Task: estimate the PBEsol result for an isolated sheet of cobalt bromide (CoBr₂) (+2.4% uniaxial strain along a shortest lattice vector).
Answer: work function 5.69 eV

Task: estimate the r2SCAN result for an isolated sheet of TiSnS₂Se₂.
Answer: work function 6.15 eV

Task: estimate the PBEsol result for an isolated sheet of HfTaS₂Te₂ (-0.5% biaxial strain in its plane).
Answer: work function 4.57 eV

Task: estimate the RPBE result for a sheet of VS2 (+1.5% uniaxial strain in its plane, at right angles to a shortest lattice vector).
Answer: work function 5.79 eV